DFT results

GaBN2 in P3m1, neutral nitrogen vacancy (V_{N}) (next to 3 B and 1 Ga), 36-atom cell, chemical potentials of the pure elements by LDA (remark: doubtful: it includes the strain energy of another functional's geometry) → defect formation energy 4.50 eV
Sn2PtS4Se2 in P-3m1, neutral antisite platinum on the tin sublattice (Pt_{Sn}), 36-atom cell, chemical potentials of the pure elements by LDA (remark: doubtful: it includes the strain energy of another functional's geometry) → defect formation energy -0.17 eV
HfZr2N3 in Cm, neutral nitrogen vacancy (V_{N}) (site 6 of 6), 36-atom cell, chemical potentials of the pure elements by r2SCAN+D3(BJ)-ATM (remark: doubtful: it includes the strain energy of another functional's geometry) → defect formation energy 3.81 eV
In2GaP3 in P3m1, neutral antisite gallium on the indium sublattice (Ga_{In}) (site 1 of 4), 36-atom cell, chemical potentials of the pure elements by MACE-MPA-0 (machine-learned potential) → defect formation energy -0.37 eV
ordered AlP0.5As0.5 in R3m, neutral phosphorus vacancy (V_{P}), 28-atom cell, chemical potentials of the pure elements by PBE+D3(BJ) (remark: doubtful: it includes the strain energy of another functional's geometry) → defect formation energy 4.47 eV
ordered Hf0.75Zr0.25O2 in Pmm2, neutral oxygen vacancy (V_{O}) (site 2 of 6), 24-atom cell, chemical potentials of the pure elements by PBE → defect formation energy 6.05 eV
ordered Sn0.125Ge0.4375Si0.4375 in C2, neutral germanium vacancy (V_{Ge}) (site 1 of 4), 32-atom cell, chemical potentials of the pure elements by PBE (remark: doubtful: it includes the strain energy of another functional's geometry) → defect formation energy 2.19 eV
Al3S4 in Fd-3m, neutral sulfur vacancy (V_{S}), in the aluminum-rich limit, using a cell of 56 atoms by r2SCAN (remark: doubtful: it includes the strain energy of another functional's geometry) → defect formation energy 0.08 eV
Hf2ZrW3N6 in P-6, neutral antisite tungsten on the hafnium sublattice (W_{Hf}) (site 2 of 2), 36-atom cell, chemical potentials of the pure elements by PBE (remark: doubtful: it includes the strain energy of another functional's geometry) → defect formation energy 3.72 eV
Sr2SnS4 in Ama2, neutral strontium vacancy (V_{Sr}) (6-fold site), 28-atom cell, chemical potentials of the pure elements by PBE → defect formation energy 6.91 eV
SnSi7C8 in Pm, neutral Si vacancy (site 4 of 7), 32-atom cell, from the pure elements by PET-OMat-S (machine-learned potential) → defect formation energy 6.77 eV
ordered Mg0.5Hg0.5S in R3m, neutral sulfur vacancy (V_{S}) (next to 3 Hg and 1 Mg), 28-atom cell, chemical potentials of the pure elements by PBE → defect formation energy 1.45 eV
InAlO3 in R32, neutral aluminum vacancy (V_{Al}), 40-atom cell, chemical potentials of the pure elements by PBEsol → defect formation energy 11.90 eV
ordered W0.5Mo0.5Se0.5Te1.5 in P3m1, neutral tungsten vacancy (V_{W}), 24-atom cell, chemical potentials of the pure elements by PBE (remark: doubtful: it includes the strain energy of another functional's geometry) → defect formation energy 2.32 eV
W2PtCuAl8 in P4/mmm, neutral W vacancy (next to 8 Al and 2 Pt), 24-atom cell, from the pure elements by MACE-MPA-0 (machine-learned potential) → defect formation energy 0.85 eV
VSeO4 in P2_1/c, neutral selenium vacancy (Vac_{Se}), 48-atom cell, chemical potentials of the pure elements by r2SCAN → defect formation energy 0.88 eV
ordered InP0.5Sb0.5 in P3m1, neutral indium vacancy (V_{In}) (next to 1 P and 3 Sb), 36-atom cell, chemical potentials of the pure elements by LDA → defect formation energy 1.70 eV
LaGa2 in Cmmm, neutral lanthanum vacancy (V_{La}), biaxially strained by -2.4% in the (11-20) plane, supercell of 24 atoms, gallium-rich by MACE-MPA-0 (machine-learned potential) → defect formation energy 1.23 eV
Ag5Pb2O6 in P-31m, neutral antisite silver on the lead sublattice (Ag_{Pb}), 26-atom cell, chemical potentials of the pure elements by PBE (remark: doubtful: it includes the strain energy of another functional's geometry) → defect formation energy 2.61 eV
rocksalt lead(II) telluride in Fm-3m, neutral antisite tellurium on the lead sublattice (Te_{Pb}), in the tellurium-rich limit, using a cell of 32 atoms by PBEsol → defect formation energy 0.85 eV
TiNbAl6 in C2/m, neutral aluminum vacancy (V_{Al}) (next to 8 Al, 3 Nb and 1 Ti), 24-atom cell, chemical potentials of the pure elements by r2SCAN+rVV10 → defect formation energy 3.06 eV
ordered W0.25Mo0.75N in P-6m2, neutral nitrogen vacancy (V_{N}) (next to 6 Mo), 32-atom cell, chemical potentials of the pure elements by PBE (remark: doubtful: it includes the strain energy of another functional's geometry) → defect formation energy 1.20 eV
ordered W0.5Mo0.5SSe in Pm, neutral antisite tungsten on the molybdenum sublattice (W_{Mo}) (next to 1 S and 5 Se), 24-atom cell, chemical potentials of the pure elements by PBE (remark: doubtful: it includes the strain energy of another functional's geometry) → defect formation energy 0.34 eV
In2GaAlO6 in P-6m2, neutral Ga interstitial, 30-atom cell, from the pure elements by PBEsol → defect formation energy 4.60 eV